Computed values

When WOCl4(g) + 2 H2O(g) → W(s) + 3/2 O2(g) + 4 HCl(g) is calculated with ωB97M(2) with measured sublimation enthalpies (remark: the same calculation in ωB97M-V missed its lab check), the heat of reaction at 298 K (ΔH) is 8.37 eV. We ran ωB97M(2) with measured sublimation enthalpies on the reaction Ni(CH2CHCH2)Cp(g) + 3 H2(g) → Ni(s) + 4 C2H4(g) (remark: the same calculation in ωB97M-V missed its lab check) and found that its heat of reaction at 298 K (ΔH) is 1.05 eV. We ran CCSD(T) with measured sublimation enthalpies on the reaction 1/2 AlH3(N(CH3)3)(g) + 1/2 [Cu(Me-amd)]2(g) → Cu(s) + 1/2 AlH2(Me-amd)(g) + 1/2 HMe-amd(g) + 1/2 N(CH3)3(g) (HMe-amd: N,N'-dimethylacetamidine, Me-amd: N,N'-dimethylacetamidinate) and found that its heat of reaction at 298 K (ΔH) is -0.42 eV. When the reaction RuCp2(g) + 8/3 HCHO(g) → Ru(s) + 5 C2H2(g) + 8/3 CO(g) + 8/3 H2(g) is calculated with ωB97M(2) with measured sublimation enthalpies (remark: the same calculation in ωB97M-V missed its lab check), the heat of reaction at 298 K (ΔH) is 10.21 eV.